| Formula | Symmetry | expt. | Functional | Remark | Calculated band gap [eV] |
|---|---|---|---|---|---|
| TlCd₅O₇H₆F₅ | Pm | - | HSE06 | - | 2.8 |
| Cr₂Se₂S | Pna2₁ | - | HSE06 | - | 0.9 |
| PdMnGe₂ | P31m | - | r2SCAN | - | 0.0 |
| Ga₂Co₂Mn₂YGe₂ | I4mm | - | r2SCAN | - | 0.0 |
| HgTeS₃ | P2₁/c | - | HSE06 | - | 2.6 |
| Zn2Sc2O5 | P21 | - | r2SCAN | - | 1.8 |
| VZr₂B₂ | P4/mbm | - | r2SCAN | - | 0.0 |
| GeNb₂O₇ | C2 | - | r²SCAN+rVV10 | - | 3.0 |
| Ca2Cu5O7 | P2/m | - | r²SCAN+U+rVV10 | - | 1.6 |
| lithium indium selenide | R3̄m | LiInSe2 (Pna21): band gap = 2.86 eV | HSE06 | - | 1.6 |
| Mg4SnO5 | P4mm | - | r²SCAN+rVV10 | - | 0.0 |
| chalcopyrite InAuTe₂ | - | - | HSE06 | without spin-orbit coupling | 0.1 |
| titanium difluoride | P4₂/mnm | - | HSE06 | - | 2.5 |
| Au₃F₈ | P2₁/c | - | HSE06 | - | 2.7 |
| RhOF | Pmn2₁ | - | HSE06 | - | 2.1 |
| V₃Mg₂S₅ | C2/c | - | HSE06 | - | 3.2 |
| In₄CuPt₅ | Pmm2 | - | BEEF-vdW | - | 0.0 |
| Mo3PN4 | P-6m2 | - | r²SCAN+rVV10 | - | 0.0 |
| PdCa₄O₆ | R3̄c | - | HSE06 | - | 3.6 |
| Li₅O₁₂ | P2/m | - | HSE06 | - | 0.0 |
| silicon tetraiodide | Pbcn | - | HSE06 | - | 3.6 |
| silicon pyrophosphate | P2₁ | - | HSE06 | - | 8.0 |
| Ni₃Ce₅Sr | P4/mmm | - | r2SCAN | - | 0.0 |
| Fe₂O₃·2H₂O | C2 | - | r²SCAN+U+rVV10 | - | 3.5 |
| In₂Zn₂Se₅ | C2 | - | r²SCAN+rVV10 | - | 1.4 |
| MgCs₆Ge₈ | Pnnm | - | HSE06 | - | 1.7 |
| AgMg2Ga2NOF12 | Cm | - | QSGW | - | 8.1 |
| SmPtGeBr7 | Ibam | - | r²SCAN+rVV10 | 4f levels left out | 1.7 |
| V₂ZrO₆ | Pbca | - | r²SCAN+U | - | 1.6 |
| HfAu₂O₅ | P1 | - | r2SCAN | - | 1.3 |
| scheelite-type lead molybdate | - | - | r2SCAN | - | 3.0 |
| K3NaRu2O8 | C2/c | - | r2SCAN | - | 1.1 |